When VMoSe3Te in P3m1 is calculated with r2SCAN+rVV10, the mass density is 6.497 g/cc, the mean NN distance is 2.548 Å, the unit cell dimension a is 3.388 Å, the unit-cell parameter c is 13.15 Å and the ⟨d⟩ from the V site to its 6 NNs is 2.506 Å.
We ran r2SCAN meta-GGA on CdZn₂Se₂Te in P3m1, trigonal and found that its mass density is 5.502 g/cc, its mean NN distance is 2.538 Å, its unit cell dimension a is 4.195 Å, its unit-cell parameter c is 10.47 Å and its ⟨d⟩ from the Cd site to its 4 NNs is 2.719 Å.
When MnCr₃Al₂B₄ in Cm, monoclinic is calculated with DFT (PBEsol), the mass density is 5.608 g/cc, the mean NN distance is 2.000 Å, the unit cell dimension a is 5.765 Å, the b lattice parameter is 5.796 Å, the unit-cell parameter c is 5.648 Å and the β (conventional cell) is 104.8 °.
When MgWCl6 in R-3 is calculated with DFT (PBEsol), the mass density is 3.964 g/cc, the mean NN distance is 2.373 Å, the unit cell dimension a is 6.077 Å, the unit-cell parameter c is 16.54 Å and the ⟨d⟩ from the W site to its 6 NNs is 2.353 Å.
When NbW3 in P4/mmm is calculated with r2SCAN meta-GGA, the mass density is 16.36 g/cc, the mean NN distance is 2.760 Å, the unit cell dimension a is 3.193 Å, the unit-cell parameter c is 6.417 Å and the ⟨d⟩ from the Nb site to its 8 NNs is 2.788 Å.
When CsKCl₂ in R3̄m, rhombohedral is calculated with HSE06 hybrid DFT, the mass density is 1.807 g/cc, the mean NN distance is 3.012 Å, the unit cell dimension a is 5.241 Å, the unit-cell parameter c is 28.16 Å and the ⟨d⟩ from the K site to its 2 NNs is 2.831 Å.
We ran r2SCAN meta-GGA on GaB₃N₃As in R3m, rhombohedral and found that its mass density is 4.962 g/cc, its mean NN distance is 1.612 Å, its unit cell dimension a is 2.955 Å, its unit-cell parameter c is 29.09 Å and its ⟨d⟩ from the Ga site to its 3 NNs is 1.883 Å.
We ran r2SCAN meta-GGA on Sr₄NBiO in I4mm, tetragonal and found that its mass density is 5.141 g/cc, its mean NN distance is 2.550 Å, its unit cell dimension a is 4.808 Å, its unit-cell parameter c is 16.47 Å and its ⟨d⟩ from the N site to its 13 NNs is 3.347 Å.
We ran r2SCAN meta-GGA on CdHg₂ZnTeS₃ in Cm, monoclinic and found that its mass density is 6.329 g/cc, its mean NN distance is 2.492 Å, its unit cell dimension a is 14.17 Å, its b lattice parameter is 4.177 Å, its unit-cell parameter c is 7.226 Å and its β (conventional cell) is 99.96 °.
When YAgOTe in R3̄m, rhombohedral is calculated with HSE06 hybrid DFT, the mass density is 6.765 g/cc, the mean NN distance is 2.479 Å, the unit cell dimension a is 4.124 Å, the unit-cell parameter c is 34.03 Å and the ⟨d⟩ from the Te site to its 10 NNs is 3.153 Å.
We ran DFT (PBEsol) on TaC₂ in P6/mmm, hexagonal and found that its mass density is 12.75 g/cc, its mean NN distance is 2.022 Å, its unit cell dimension a is 3.187 Å, its unit-cell parameter c is 3.034 Å and its ⟨d⟩ from the C site to its 3 NNs is 1.840 Å.
When Pb₂CaSnTe₄ in P2/m, monoclinic is calculated with DFT (PBEsol), the mass density is 6.928 g/cc, the mean NN distance is 3.171 Å, the unit cell dimension a is 7.817 Å, the b lattice parameter is 4.502 Å, the unit-cell parameter c is 7.826 Å and the β (conventional cell) is 109.4 °.